When the reaction MoH2Cp2* → MoH2(Cp)* + (Cp)* on Mo(321) is calculated with harmonic transition-state theory on r2SCAN+rVV10//rev-vdW-DF2 (remark: the same calculation in rev-vdW-DF2 missed its lab check on barriers; the saddle has no imaginary mode on a rigid slab; it probably has a faster way to split), the log10 k_f(200 °C) in s⁻¹ is 12.5, the log10 k_f(300 °C) in s⁻¹ is 12.6, the log10 k_f(400 °C) in s⁻¹ is 12.6, the common logarithm of the rate constant of the back reaction in s⁻¹ per site, at 300 °C and unit coverages is -3.4 and the log10 of the reactive sticking probability at 300 °C is 0.0.

We ran harmonic transition-state theory on RPBE//rev-vdW-DF2 on the dissociation of SiH₂N(C(CH₃)(NCH₃))(CH₃)* into SiHN(C(CH₃)(NCH₃))(CH₃)* and H* on Ru(101̄5) and found that its log10 k_f(200 °C) in s⁻¹ is 13.0, its log10 k_f(300 °C) in s⁻¹ is 13.1, its log10 k_f(400 °C) in s⁻¹ is 13.1 and its common logarithm of the rate constant of the back reaction in s⁻¹ per site, at 300 °C and unit coverages is 7.9.

We ran harmonic transition-state theory on r2SCAN+rVV10//rev-vdW-DF2 on the elementary step *AlH₃ + *RhCl₃ → *AlH₃Cl + *RhCl₂ on the Rh(111) surface (remark: the same calculation in rev-vdW-DF2 missed its lab check on barriers; the barrier may be far too high, as the path may not begin at the reactant's lowest pose; the slab's lower magnetic state isn't used) and found that its log10 of the forward reaction rate per site in s⁻¹ at unit coverages and 200 °C is 7.2, its log10 of the forward reaction rate per site in s⁻¹ at unit coverages and 300 °C is 8.0, its log10 of the forward reaction rate per site in s⁻¹ at unit coverages and 400 °C is 8.6 and its common logarithm of the rate constant of the back reaction in s⁻¹ per site, at 300 °C and unit coverages is -1.1.